First-principles data

Task: estimate the LDA result for rhombohedral AlGaNSb [R3m] (remark: doubtful).
Answer: Fermi velocity averaged over the Fermi surface 11.40 10⁵ m/s